Computed values

With optB88-vdW, we obtain for C15 ZrFe2 (Fd-3m) (-0.75% uniaxial strain along [110]) a net moment of 0.92 μB/atom. Experimentally, unstrained ZrFe2 (C15, Fd-3m) has a saturation moment per atom of 1.07 μB. Calculations on GdPtAl (Pnma) with PBE+U yield a net moment of 2.42 μB/atom. Calculations on Co2RhNiP2 (P-62m) (+1% uniaxial strain along [0001]) with GGA-PBE yield a net moment of 0.16 μB/atom. With GGA-PBEsol, we obtain for V2AlO4 (I4_1/amd) a net moment of 0.00 μB/atom. Calculations on CdI2-type CoBr2 (with the lattice vectors of FeBr2) with rev-vdW-DF2 yield a net moment of 1.00 μB/atom. Calculations on Fe5W3 (Im-3m) (with the lattice vectors of Mo5W3) with GGA-PBE yield a net moment of 1.36 μB/atom. With revPBE, we obtain for Ca2CoAg (P4/mmm) ((001) in-plane biaxial strain of +1%) a net moment of 0.23 μB/atom. Calculations on Mn4NiZn5 (Cmmm) with GGA-PBEsol yield a net moment of 1.08 μB/atom.